## short-circuited RhAl(110)/HfO2(001)/RhAl(110) capacitor with a ferroelectric Pca2_1 film, 8 cation planes thick, CsCl-type RhAl strained to fit the film, abrupt single-domain model, polarization counted from cubic fluorite, polarized from bottom to top, with one O moved from the film's outermost layer into the electrode at the bottom interface, one per 79 Å², neutral cell
r2SCAN+rVV10 results
remark: not checked against measurements; an electrode reconstructed
distance from the emptied site to the nearest Rh (after relaxation): 2.21 Å
distance from the emptied site to the nearest O (after relaxation): 2.15 Å
distance from the emptied site to the nearest Hf (after relaxation): 2.09 Å
distance from the emptied site to the nearest Al (after relaxation): 1.82 Å
distance from the moved O to the nearest Rh (after relaxation): 2.17 Å
distance from the moved O to the nearest O (after relaxation): 2.50 Å